First-principles data

Calculations on a sheet of BiSb3Te6 with HSE06@PBE yield a computed E_gap of 1.1 eV.

With PET-OMAD-S+D3(BJ) (machine-learned potential), we obtain for Ge2AsP (Cm) a VRH shear modulus G of 34.65 GPa, a VRH-averaged elastic modulus E of 84.95 GPa and a Poisson's ratio (Voigt–Reuss–Hill average) of 0.226.

With r²SCAN, we obtain for cubic AlLaO3 an electron effective mass of 0.54 mₑ.

With r²SCAN, we obtain for tetragonal Al2IrRh (P4/mmm) a unit cell dimension a of 2.984 Å and a unit-cell edge length c of 5.977 Å.

With r²SCAN+D3(BJ), we obtain for trigonal S2Se4Sn3 (P3m1) a computed largest energy gap near the Fermi level of 0.958 eV and a computed E_LUMO − E_HOMO of 0.958 eV.

Calculations on an atomically thin sheet of monoclinic Bi3SbSe2Te4 (Cm) (2 layers) with HSEsol (remark: doubtful) yield an ionisation energy of 6.0 eV.

Calculations on monoclinic Co2FeNi2Pd3 (Pm) with GGA-PBE yield a DOS within ~0.4 eV of E_F of 1.076 states/eV per atom, an electron spin polarization in an energy window around E_F of -64.29 % and a max. atomic spin moment m_s of 2.926 Bohr magnetons.

With LDA, we obtain for an atomically thin sheet of Bi4Sb2Te9 a computed largest energy gap near the Fermi level of 0.655 eV and a computed E_LUMO − E_HOMO of 0.655 eV.

Calculations on a tetragonal Pb2SSe(100) slab (P4/nmm) (8.6 Å film) with r²SCAN yield an electron affinity χ of 3.3 eV.

Calculations on a tetragonal BrIKRb(110) slab (P4/mmm) (7.1 Å film) with HSE03 yield an electron affinity χ of 1.6 eV.

Calculations on rhombohedral C3Hf2Mo2 (R3m) with GGA-PBE yield a DOS within ~0.4 eV of E_F of 0.449 states/eV per atom.

With PET-MAD-S 1.6 (machine-learned potential), we obtain for a neutral C monovacancy (next to 3 Si and 1 Ti) in hexagonal C2SiTi (P6_3mc) (32-atom cell, from the pure elements) an E_f of 1.9 eV.

With GGA-PBE, we obtain for TaSiC2 (P3m1) a DOS within ~0.4 eV of E_F of 0.255 states/eV per atom.

Calculations on the (100) surface of LaIrSi3 (I4mm) (8.6 Å film) with GGA-PBE yield a surface energy of 1.2 J/m².

With LDA, we obtain for the (010) surface of AlGa3As4 (Cm) (6.0 Å film) a surface energy of 0.8 J/m².

Calculations on the (11-20) surface of BeZnSTe (R3m) (7.8 Å film) with HSE06@PBE yield an ionisation energy of 5.8 eV.